Calculations on TaIrCu4 (space group #216) with optB86b-vdW yield a ΔEf of -0.1 eV per atom.
Calculations on HgCu2SbS4 (space group #121) with PET-MAD-S 1.6 (machine-learned potential) yield a ΔEf of -0.2 eV per atom.
Calculations on ZrSnPtS6 (space group #156) with r²SCAN+D3(BJ) yield a ΔEf of -1.0 eV per atom.
With PBEsol, we obtain for Pt2AgIn4 (space group R-3m) a ΔEf of -0.3 eV per atom.
Calculations on Pd2SnSb (space group Amm2) with LDA (remark: doubtful: it includes the strain energy of another functional's geometry) yield a ΔEf of -0.4 eV per atom.
Calculations on TlInAl2Po4 (space group #125) with PBEsol yield a ΔEf of -0.2 eV per atom.
With optB86b-vdW, we obtain for PuOs2Si2 (space group #139) (remark: doubtful: it includes the strain energy of another functional's geometry) a ΔEf of -0.6 eV per atom.
Calculations on TaWCo9Cu (space group #160) with LDA (remark: doubtful: it includes the strain energy of another functional's geometry) yield a ΔEf of 0.0 eV per atom.
With HSE06, we obtain for La6CoSn2 (space group #189) a ΔEf of -0.4 eV per atom.
Calculations on ZrTe5 (space group Cmcm) with rVV10 yield a ΔEf of -0.4 eV per atom.
Calculations on CoWAs2 (space group #194) with SOGGA11 yield a ΔEf of -0.3 eV per atom.
With PBEsol, we obtain for C6H12N4O8Si (space group #2) (remark: doubtful: it includes the strain energy of another functional's geometry) a ΔEf of -0.4 eV per atom.
Calculations on MnNi12Ag3 (space group #123) with PBEsol yield a ΔEf of 0.2 eV per atom.
Calculations on MnCr2GeSe6 (space group #146) with BLYP (remark: doubtful: it includes the strain energy of another functional's geometry) yield a ΔEf of -0.4 eV per atom.
With vdW-DF, we obtain for Hf4AuCu2Ga (space group #166) (remark: doubtful: it includes the strain energy of another functional's geometry) a ΔEf of -0.2 eV per atom.
With r²SCAN+rVV10, we obtain for TiNiAgAl (space group #216) a ΔEf of -0.2 eV per atom.
With r2SCAN, we obtain for Hf3Mn2Ag (space group #123) a ΔEf of 0.0 eV per atom.
With r²SCAN+rVV10, we obtain for GaAlNBi (space group #31) a ΔEf of -0.2 eV per atom.
Calculations on NbSn3S2Se6 (space group #156) with HSE06 (remark: doubtful: it includes the strain energy of another functional's geometry) yield a ΔEf of -0.5 eV per atom.
With SG4, we obtain for Ba8Cu3Au3Zn2 (space group Fmm2) (Fmm2 order with 25% unlike pairs) (remark: doubtful: it includes the strain energy of another functional's geometry) a ΔEf of -0.2 eV per atom.
With OFR2, we obtain for ZrNiGe4 (space group #123) (remark: doubtful: it includes the strain energy of another functional's geometry) a ΔEf of -0.3 eV per atom.
With LDA, we obtain for Ba2HfSe4 (space group #139) (remark: doubtful: it includes the strain energy of another functional's geometry) a ΔEf of -1.9 eV per atom.
Calculations on PdPt5 (space group #12) with PBEsol yield a ΔEf of 0.0 eV per atom.
Calculations on TiMoSeTe3 (space group #187) with PET-OMAD-S (machine-learned potential) (remark: doubtful: it includes the strain energy of another functional's geometry) yield a ΔEf of -0.5 eV per atom.
Calculations on Sr2Pd3CdBi4 (space group #115) with r2SCAN yield a ΔEf of -0.6 eV per atom.
Calculations on TiFe2Zn (space group #123) with HSE06 (remark: doubtful: it includes the strain energy of another functional's geometry) yield a ΔEf of 0.0 eV per atom.
With MACE-MPA-0 (machine-learned potential), we obtain for LuFeGe2 (space group #63) a ΔEf of -0.4 eV per atom.
Calculations on Cs3SnSb3 (space group #8) with PBEsol yield a ΔEf of -0.4 eV per atom.
Calculations on AlSBr (space group #160) with PET-OMAD-S+D3(BJ) (machine-learned potential) yield a ΔEf of -1.2 eV per atom.
With PET-OMat-S (machine-learned potential), we obtain for K2Cu2CrTe4 (space group #12) a ΔEf of -0.5 eV per atom.
Calculations on Ac2HfN2Te2 (space group #139) with HSE06 yield a ΔEf of -1.7 eV per atom.
With PBEsol, we obtain for SnSiO3 (space group #160) a ΔEf of -1.9 eV per atom.